Calculated properties

According to revTPSS, BaRuNiGe₂ (I4̄m2, No. 119) has a volume per atom of 20.1 Å3/atom.
According to SevenNet-l3i5 (machine-learned potential), BeZn4S3Te2 (R3m) has a volume per atom of 22.7 Å3/atom.
According to DFT (PBEsol), ScInN2 (R-3m) (at 6 GPa) has a volume per atom of 11.5 Å3/atom.
According to r2SCAN meta-GGA, Sc2VMoGa2 (P-4m2) has a volume per atom of 17.6 Å3/atom.